Computed values

With HSE, we obtain for rock-salt ZnO (space group Fm-3m) (-1% uniaxial strain along [111]) an electron band mass of 0.23 mₑ. In the lab, unstrained ZnO (phase not stated) shows an electron mass of 0.24 m_e (single crystal, bare mass, above LO phonon frequency, Faraday effect).

With revTPSS, we obtain for Al4AsSb3 (space group I-42m) an electron band mass of 0.23 mₑ.

With LDA, we obtain for CsTlIn2Cl4 (space group P2/m) (remark: doubtful) an electron band mass of 0.41 mₑ.

Calculations on NaS (sodium disulfide) (space group No. 64) (shear strain of +1.5% between the [100] and [010] directions) with GGA-PBEsol (remark: doubtful: it relaxed to a cell whose proportions differ from the given one's by over 8%) yield an electron band mass of 0.56 mₑ.

With r²SCAN, we obtain for body-centered tetragonal boron nitride an electron band mass of 0.42 mₑ.

Calculations on Cs2MoOCl5 (space group I4mm) with r²SCAN yield an electron band mass of 2.20 mₑ.

With r²SCAN, we obtain for BiNbO4 (space group P2/c) an electron band mass of 1.25 mₑ.

Calculations on Al1 Ca2 O6 Ta1 (space group No. 225) (at the lattice parameters of Sr2AlTaO6) with HSE yield an electron band mass of 0.80 mₑ.

With HSE, we obtain for Cs4Pb4I3Cl9 (space group Pm) (+2% biaxial strain in the (100) plane) an electron band mass of 0.84 mₑ.

Calculations on Ca1 Ga1 N1 O1 (space group No. 29) with r²SCAN yield an electron band mass of 0.32 mₑ.

With rev-vdW-DF2, we obtain for S3 Sc4 Te3 (space group No. 8) (remark: doubtful: the gap is so narrow that the bands may be inverted) an electron band mass of 0.54 mₑ.

With r²SCAN+rVV10, we obtain for CSe2 (carbon diselenide) (space group No. 205) (pressurized to 1.5 GPa) an electron band mass of 1.48 mₑ.

Calculations on C12H24N2S2 (space group No. 2) with TASK yield an electron band mass of 3.75 mₑ.

With HSE06+D3, we obtain for C4OS5 (space group Pc) (at 8 GPa) an electron band mass of 1.28 mₑ.

With AM05, we obtain for Ga6 O12 S1 Sr4 (space group No. 217) an electron band mass of 0.42 mₑ.

With GLLB-SC, we obtain for C7H10O5 (space group No. 4) an electron band mass of 4.76 mₑ.

Calculations on Ca1 O3 Sb1 (space group No. 148) (at the lattice parameters of CaBiO3) with r²SCAN yield an electron band mass of 0.47 mₑ.

With SOGGA, we obtain for Cr1 O3 Si1 (space group No. 51) (remark: not the ground state) an electron band mass of 0.60 mₑ.

Calculations on Ca2Ta2O7 (calcium pyrotantalate) (space group No. 227) (under biaxial strain of +2% in the (001) plane, other dimensions fixed) with r²SCAN yield an electron band mass of 0.73 mₑ.

With LDA, we obtain for KHS (space group Pmm2) an electron band mass of 0.46 mₑ.

Calculations on Hf1 Ni2 Si2 Ti1 (space group No. 160) (ε_biax = -1.5% in the (0001) plane) with r²SCAN yield an electron band mass of 0.78 mₑ.

Calculations on Al2 As1 S6 Sb1 Se2 (space group No. 1) with r²SCAN yield an electron band mass of 0.79 mₑ.

Calculations on In3Al2Sb4As (space group Imm2) with mBEEF yield an electron band mass of 0.04 mₑ.

Calculations on palmierite-type strontium orthovanadate (ε_biax = -1.5% in the (0001) plane) with LDA yield an electron band mass of 1.83 mₑ.